DFT results

PtSTe in P2$_1$/m, neutral platinum vacancy, 24 atoms/cell
functional: rev-vdW-DF2
electronic DOS in a window of about ±0.4 eV centered on the Fermi energy: 0.353 states/eV per atom

PtS$_4$V in C2/m, neutral platinum vacancy, 36 atoms/cell
functional: rVV10
electronic DOS in a window of about ±0.4 eV centered on the Fermi energy: 0.347 states/eV per atom
spin polarisation of the electronic states near the Fermi level: 31.62 %
total spin magnetic moment of the cell: 5.837 Bohr magnetons
max. atomic spin moment m$_s$: 1.340 Bohr magnetons

AlFe$_2$Pd$_8$ in C2/m
functional: PBEsol+SOC
electronic DOS in a window of about ±0.4 eV centered on the Fermi energy: 0.757 states/eV per atom
max. atomic spin moment m$_s$: 3.171 Bohr magnetons
maximum absolute local orbital moment: 0.060 Bohr magnetons

N$_2$Nb$_3$ in R$\bar{3}$c, neutral interstitial hydrogen atom, 40 atoms/cell
functional: HSE12s
electronic DOS in a window of about ±0.4 eV centered on the Fermi energy: 0.378 states/eV per atom

HgLaPd in P31m, neutral mercury vacancy, 27 atoms/cell
functional: DFT (r2SCAN)
electronic DOS in a window of about ±0.4 eV centered on the Fermi energy: 0.683 states/eV per atom

CuNi$_2$Ti in P4/mmm, substitutional platinum on the nickel site, 25% Pt substitution
functional: rev-vdW-DF2
electronic DOS in a window of about ±0.4 eV centered on the Fermi energy: 0.502 states/eV per atom

UCuAs2 in P4/nmm, Li substituting for Cu, 1 in 8
functional: DFT (LDA)
electronic DOS in a window of about ±0.4 eV centered on the Fermi energy: 1.639 states/eV per atom
spin polarisation of the electronic states near the Fermi level: 73.60 %
total spin magnetic moment of the cell: 17.19 Bohr magnetons
max. atomic spin moment m$_s$: 1.872 Bohr magnetons

Al$_3$GaLa$_2$Pd$_4$ in C222, neutral interstitial hydrogen atom, 30 atoms/cell
functional: r2SCAN+SOC
electronic DOS in a window of about ±0.4 eV centered on the Fermi energy: 0.576 states/eV per atom

CoNbTa in Fmmm
functional: DFT-PBEsol
electronic DOS in a window of about ±0.4 eV centered on the Fermi energy: 0.963 states/eV per atom

Pu2Pt2In in P4/mbm, Sn substituting for In, 1 in 6
functional: MS-PBEl
remark: not the ground state
electronic DOS in a window of about ±0.4 eV centered on the Fermi energy: 2.629 states/eV per atom
spin polarisation of the electronic states near the Fermi level: 79.40 %
total spin magnetic moment of the cell: 61.74 Bohr magnetons
max. atomic spin moment m$_s$: 5.049 Bohr magnetons

Au$_3$CoNi$_2$Sn$_6$ in C2/m, substitutional palladium on the nickel site, 25% Pd substitution
functional: hybrid DFT (HSE06)
electronic DOS in a window of about ±0.4 eV centered on the Fermi energy: 0.358 states/eV per atom

Ti2VC in P63/mmc, neutral V-on-Ti antisite, 32-atom cell
functional: HSE03
remark: doubtful: the cells may differ in a second way, such as a distortion that only some of them made, so their differences needn't come from the stated change
electronic DOS in a window of about ±0.4 eV centered on the Fermi energy: 0.686 states/eV per atom

Ag$_2$Au$_3$In$_3$ in P6$_3$/mcm, substitutional cadmium on the silver site, 1-in-8 replacement
functional: HSE12s
electronic DOS in a window of about ±0.4 eV centered on the Fermi energy: 0.250 states/eV per atom

CoO$_4$PdZn in Imma, substitutional aluminum on the zinc site, 1-in-4 replacement
functional: DFT-PBEsol
remark: doubtful: it relaxed to a cell whose proportions differ from the given one's by over 8%
electronic DOS in a window of about ±0.4 eV centered on the Fermi energy: 0.329 states/eV per atom
spin polarisation of the electronic states near the Fermi level: 10.06 %
total spin magnetic moment of the cell: 0.730 Bohr magnetons
max. atomic spin moment m$_s$: 0.392 Bohr magnetons

NbTe$_4$Zr in P$\bar{3}$m1, neutral interstitial hydrogen atom, 24 atoms/cell
functional: DFT (r2SCAN)
electronic DOS in a window of about ±0.4 eV centered on the Fermi energy: 0.418 states/eV per atom

AsCuLi$_2$ in P$\bar{3}$m1, substitutional cadmium on the lithium site, 1-in-36 replacement
functional: DFT-PBEsol
electronic DOS in a window of about ±0.4 eV centered on the Fermi energy: 0.087 states/eV per atom